Computed values

Formula, System, Theory, Remark, ¹⁷O C_Q [MHz], Electric-field-gradient (EFG) asymmetry η
a-InGaZnO4 at a low density of 5.53 g/cm³, "O atom (bonded to 3 In and 1 Zn; 2.97 Å from the defect) at an O vacancy (charge 0; the missing O was bonded to 1 In, 1 Ga and 1 Zn; nearest metals Ga at 1.6 Å, In at 1.8 Å, Zn at 1.9 Å, Zn at 3.1 Å and Zn at 3.1 Å)", DFT (r2SCAN), such values missed their lab check; a learned potential made the glass; includes a lasting rearrangement of the glass, 2.81, 0.37